| Formula | Symmetry | measured | Functional | Remark | ΔEf [eV/atom] |
|---|---|---|---|---|---|
| Sc2Ge2S5 | P-3m1 | - | vdW-DF-cx | doubtful: it includes the strain energy of another functional's geometry | -1.4 |
| BiSbS3 | Cm | - | r2SCAN+D3(BJ) | doubtful: it includes the strain energy of another functional's geometry | -0.4 |
| WSi2 | Fddd | WSi2 (I4/mmm): formation enthalpy -91.8 kJ/mol | PET-OMat-S (machine-learned potential) | - | 0.1 |
| L12 PdFe3 | - | - | PET-OMat-S (machine-learned potential) | - | 0.1 |